Computed values

crystal & symmetry & case & functional & remark & formation energy E$_f$ [eV] \\
\hline
Hf$_2$Pt$_2$S$_3$Se$_5$ & - & neutral missing Se atom (v$_{\mathrm{Se}}$) (site 3 of 3) in a sheet, 36-atom supercell, referenced to the pure elements & r²SCAN & - & 1.68 \\
Sc$_6$As$_5$Te & C2/m & neutral Te-on-As antisite (Te$_{\mathrm{As}}$) (site 1 of 3), 36-atom supercell, referenced to the pure elements & PET-OMat-S (machine-learned potential) & - & 0.51 \\
Ca5GaGe2 & I4/mcm & neutral Ge-on-Ga antisite, 32-atom cell, from the pure elements & PBEsol & - & -0.81 \\
NiCuAl$_4$ & P$\bar{3}$m1 & neutral missing Al atom (v$_{\mathrm{Al}}$) (12-fold site), 24-atom supercell, referenced to the pure elements & r2SCAN-L & doubtful: it includes the strain energy of another functional's geometry & 1.13 \\
CsKNiC$_4$N$_4$ & C2/c & neutral missing N atom (v$_{\mathrm{N}}$) (site 1 of 2), 44-atom supercell, referenced to the pure elements & r²SCAN & - & 3.34 \\
Mg3Cd5S6Se2 & Cm & neutral Mg vacancy (next to 3 S and 1 Se), 32-atom cell, from the pure elements & r²SCAN & - & 6.14 \\
LaV$_2$Si$_2$C & P4/mmm & neutral missing C atom (Va$_{\mathrm{C}}$), 24-atom supercell, referenced to the pure elements & optB86b-vdW & doubtful: it includes the strain energy of another functional's geometry & 1.32 \\
Sr$_2$Pt$_3$PdAl$_4$ & P$\bar{4}$m2 & neutral missing Sr atom (v$_{\mathrm{Sr}}$), 30-atom supercell, referenced to the pure elements & MACE-MPA-0 (machine-learned potential) & - & 2.92 \\
BaSrNCl & R3m & neutral missing Ba atom (v$_{\mathrm{Ba}}$), 28-atom supercell, referenced to the pure elements & PBEsol & - & 4.03 \\
BeCdSSe & P3m1 & neutral missing S atom (v$_{\mathrm{S}}$), 36-atom supercell, referenced to the pure elements & HSE06 & doubtful: it includes the strain energy of another functional's geometry & 3.18 \\
W$_2$Ir$_9$Pt & P4/mmm & neutral Ir-on-Pt antisite (Ir$_{\mathrm{Pt}}$), 48-atom supercell, referenced to the pure elements & GAM & doubtful: it includes the strain energy of another functional's geometry & 0.13 \\
Ga4Al2PAs5 & P1 & neutral Al vacancy (site 1 of 2), 24-atom cell, from the pure elements & r²SCAN & doubtful & 4.18 \\
W2GeSi3 & P21/m & neutral W vacancy (next to 2 Ge and 8 Si), 24-atom cell, from the pure elements & r2SCAN+SOC & doubtful: it includes the strain energy of another functional's geometry & 2.80 \\
Au$_8$Ge & I4/mmm & neutral Ge-on-Au antisite (Ge$_{\mathrm{Au}}$) (next to 11 Au and 1 Ge), 27-atom cell, Ge-rich growth conditions & r2SCAN+SOC & doubtful: it includes the strain energy of another functional's geometry & 0.51 \\
Y$_2$Pt$_5$Si$_2$ & P4/mmm & neutral missing Si atom (v$_{\mathrm{Si}}$), 36-atom supercell, referenced to the pure elements & HSE06 & doubtful: it includes the strain energy of another functional's geometry & 2.43 \\
Ag$_5$F$_6$ & C2/m & neutral missing Ag atom (v$_{\mathrm{Ag}}$) (site 1 of 3), 33-atom cell, Ag-rich growth conditions & SOGGA & doubtful: it includes the strain energy of another functional's geometry & 0.37 \\
MnIr$_8$ & I4/mmm & neutral missing Ir atom (v$_{\mathrm{Ir}}$) (next to 11 Ir and 1 Mn), 27-atom cell, Mn-rich growth conditions & r²SCAN & doubtful: it includes the strain energy of another functional's geometry & 1.83 \\
AuCu$_2$In & I$\bar{4}$m2 & neutral In-on-Au antisite (In$_{\mathrm{Au}}$), 36-atom supercell, referenced to the pure elements & r2SCAN+SOC & doubtful: it includes the strain energy of another functional's geometry & 0.81 \\
Sc2Ru3Ni & R-3m & neutral O interstitial, 24-atom cell, from the pure elements & LDA & doubtful: it includes the strain energy of another functional's geometry & -2.72 \\
Sn$_4$GeS$_4$Se$_6$ & P3m1 & neutral Se-on-Sn antisite (Se$_{\mathrm{Sn}}$) (site 2 of 4), 45-atom supercell, referenced to the pure elements & MS-PBEl & doubtful: it includes the strain energy of another functional's geometry & 1.60 \\
Al$_4$Ti$_2$C$_5$ & R$\bar{3}$m & neutral missing Ti atom (v$_{\mathrm{Ti}}$), 33-atom supercell, referenced to the pure elements & PBEsol & - & 7.98 \\
Ti$_2$TaNbC$_3$ & R3m & neutral missing Ta atom (v$_{\mathrm{Ta}}$), 28-atom supercell, referenced to the pure elements & PBEsol & - & 6.45 \\
La$_2$RuIrP$_2$O$_2$ & P$\bar{4}$m2 & neutral missing P atom (v$_{\mathrm{P}}$), 32-atom supercell, referenced to the pure elements & PBEsol & - & 3.67 \\
InGa3P2As2 & P3m1 & neutral Ga-on-In antisite, 32-atom cell, from the pure elements & vdW-DF-C09 & doubtful: it includes the strain energy of another functional's geometry & -0.53 \\